Li2Mg3Cl8 (C2/m) by DFT (r2SCAN) → mean Bader basin volume V_Bader of Li 3.9 Å3, mean Bader basin volume V_Bader of Mg 5.5 Å3, mean Bader basin volume V_Bader of Cl 31.4 Å3
MgHfIrGa (F-43m, #216) by DFT (r2SCAN) → mean Bader basin volume V_Bader of Mg 5.2 Å3, mean Bader basin volume V_Bader of Hf 13.8 Å3, mean Bader basin volume V_Bader of Ir 28.5 Å3, mean Bader basin volume V_Bader of Ga 19.2 Å3
La2YAuTe5 (Cmc21, #36) by r²SCAN+rVV10 → mean Bader basin volume V_Bader of La 23.6 Å3, mean Bader basin volume V_Bader of Y 15.8 Å3, mean Bader basin volume V_Bader of Au 25.6 Å3, mean Bader basin volume V_Bader of Te 37.7 Å3
BaCa2MoN4 (Pbca, #61) by DFT (r2SCAN) → mean Bader basin volume V_Bader of Ba 25.8 Å3, mean Bader basin volume V_Bader of Ca 13.1 Å3, mean Bader basin volume V_Bader of Mo 11.6 Å3, mean Bader basin volume V_Bader of N 18.7 Å3
C14H18N4O3 (P-1, #2) by r²SCAN+rVV10 → mean Bader basin volume V_Bader of C 8.8 Å3, mean Bader basin volume V_Bader of H 5.7 Å3, mean Bader basin volume V_Bader of O 13.8 Å3, mean Bader basin volume V_Bader of N 16.4 Å3
TaTe2Cl6 (P-1, #2) by r²SCAN+rVV10 → mean Bader basin volume V_Bader of Ta 10.8 Å3, mean Bader basin volume V_Bader of Te 33.7 Å3, mean Bader basin volume V_Bader of Cl 29.3 Å3
W2MoCr (P4/mmm) by DFT (r2SCAN) → mean Bader basin volume V_Bader of W 16.6 Å3, mean Bader basin volume V_Bader of Mo 14.7 Å3, mean Bader basin volume V_Bader of Cr 11.1 Å3
CH6LiN5O5 (P21/c, #14) by r²SCAN+rVV10 → mean Bader basin volume V_Bader of Li 3.1 Å3, mean Bader basin volume V_Bader of C 5.5 Å3, mean Bader basin volume V_Bader of O 17.7 Å3, mean Bader basin volume V_Bader of N 12.2 Å3, mean Bader basin volume V_Bader of H 1.8 Å3